First-principles data

| Crystal | Symmetry | Method | Result |
|---|---|---|---|
| MgAg3Al2 | P63/mmc | DFT (r2SCAN) | unscreened Drude ħω_p 6.87 eV; lowest unscreened intraband plasma energy over electric-field directions 6.72 eV; energy of the lowest plasmon mode 11.57 eV; plasmonic figure of merit −ε′/ε″ at 633 nm 0.79; solar absorptance of an opaque sample 24 %; T_vis of a 10 nm film 20 % |
| Sr4Ag5Zn2 | P2/m | DFT (r2SCAN) | unscreened Drude ħω_p 4.07 eV; lowest unscreened intraband plasma energy over electric-field directions 3.74 eV; energy of the lowest plasmon mode 9.08 eV; plasmonic figure of merit −ε′/ε″ at 633 nm 0.99; solar absorptance of an opaque sample 31 %; T_vis of a 10 nm film 40 % |
| orthorhombic SnSc3N | Cmmm | DFT (r2SCAN) | unscreened Drude ħω_p 2.66 eV; lowest unscreened intraband plasma energy over electric-field directions 2.28 eV; energy of the lowest plasmon mode 14.67 eV; solar absorptance of an opaque sample 54 %; T_vis of a 10 nm film 30 %; width of the photon-energy range with hyperbolic dispersion 0.00 eV |
| orthorhombic Co5Si | Cmmm | DFT (r2SCAN) | unscreened Drude ħω_p 5.76 eV; lowest unscreened intraband plasma energy over electric-field directions 4.85 eV; energy of the lowest plasmon mode 18.16 eV; plasmonic figure of merit −ε′/ε″ at 633 nm 0.25; solar absorptance of an opaque sample 36 %; T_vis of a 10 nm film 28 % |
| monoclinic Nb4CS5 | C2/m | DFT (r2SCAN) | unscreened Drude ħω_p 2.69 eV; lowest unscreened intraband plasma energy over electric-field directions 0.70 eV; energy of the lowest plasmon mode 21.62 eV; solar absorptance of an opaque sample 54 %; T_vis of a 10 nm film 25 %; width of the photon-energy range with hyperbolic dispersion 0.43 eV |
| Ca2Ru3RhSi4 | P-4m2 | DFT (r2SCAN) | unscreened Drude ħω_p 3.17 eV; lowest unscreened intraband plasma energy over electric-field directions 3.02 eV; energy of the lowest plasmon mode 18.29 eV; solar absorptance of an opaque sample 49 %; T_vis of a 10 nm film 29 %; width of the photon-energy range with hyperbolic dispersion 0.00 eV |
| Sc2WRu5B2 | P4/mbm | DFT (r2SCAN) | unscreened Drude ħω_p 3.60 eV; lowest unscreened intraband plasma energy over electric-field directions 2.75 eV; energy of the lowest plasmon mode 17.19 eV; solar absorptance of an opaque sample 46 %; T_vis of a 10 nm film 14 %; width of the photon-energy range with hyperbolic dispersion 0.00 eV |
| tetragonal InPdBaSi2 | I4mm | DFT (r2SCAN) | unscreened Drude ħω_p 4.22 eV; lowest unscreened intraband plasma energy over electric-field directions 4.15 eV; energy of the lowest plasmon mode 12.25 eV; plasmonic figure of merit −ε′/ε″ at 633 nm 0.42; solar absorptance of an opaque sample 38 %; T_vis of a 10 nm film 37 % |